Computed values

crystal; symmetry; functional; elastic constant C11 [GPa]; elastic constant C12 [GPa]; elastic constant C13 [GPa]; elastic constant C22 [GPa]; elastic constant C23 [GPa]; elastic constant C33 [GPa]
RePbO4Cl; Pmn21, orthorhombic; r2SCAN; 61.0; 18.0; 11.8; 61.8; 16.3; 27.4